compound, symmetry, system, functional, remark, result
wurtzite AlN, P63mc, "C on N's site, charge +1, spin 1, about C1 symmetry, nucleus: Al with 3 N at 1.86 to 1.89 Å and 1 C at 1.97 Å, 1.97 Å from the atom with the most spin", HSE, "the sign means little, as η is near 1", quadrupole coupling constant CQ(²⁷Al) -3.20 MHz; asymmetry parameter η 0.93
α-alumina, -, "Sb(Al) center, charge -3, spin 1/2, about C1 symmetry, nucleus: Al with 6 O at 1.82 to 1.99 Å, 4.65 Å from the atom with the most spin", PBEsol on HSE06 geometries, this charge is never the stable one, quadrupole coupling constant CQ(²⁷Al) -4.00 MHz; Voronoi spin population of the atom 0.009 electrons